Simulation summary

monoclinic ZnCdSb₃As (No. 14) by Boltzmann equation in r2SCAN -> off-diagonal share of the lattice thermal conductivity at 300 K from r2SCAN Boltzmann transport 2.54 %, ratio of κL in the most conductive direction to that in the least conductive at 300 K (Boltzmann transport, r²SCAN) 1.35, smallest principal value of the lattice thermal conductivity tensor at 300 K from the Boltzmann transport equation with r²SCAN 3.81 W/m-K, average phonon broadening relative to mode frequency at 300 K from the BTE with the r2SCAN functional 1.30 %, average κL at 300 K (BTE, r2SCAN) 4.35 W/m-K